{"compound": "gallium arsenide", "space_group": "F-43m, no. 216", "system": "recoiling As atom, one simulation of a primary knock-on atom with 4 bonds to gallium, 0 K cell of 144 atoms, launched with 13.1 eV roughly 3° off [100] and 52° from head-on toward a bonded neighbor, launch line passing 1.9 Å from the gallium atom 4.3 Å ahead", "method": "r2SCAN molecular dynamics", "time at which the potential energy reaches its maximum [fs]": 189.6, "PKA displacement at the potential energy maximum [Å]": 4.04, "minimum As–As distance reached in the cell [Å]": 2.28, "closest approach between any arsenic atom and any gallium atom in the cell [Å]": 2.05, "minimum Ga–Ga distance reached in the cell [Å]": 2.45}
{"compound": "m-ZrO2(-111) with 4.5 bridging OH nm⁻², after Cl substitution of 3.0 OH nm⁻²", "system": "reaction OH(surface) + 1/2 Cl2(g) → Cl(surface) + 1/2 O2(g) + 1/2 H2(g), 1.33 nm² surface cell", "method": "HSE06//r2SCAN+rVV10", "remark": "not checked against measurements", "ΔE_r averaged over coverage from 0 to this value [eV]": 1.15}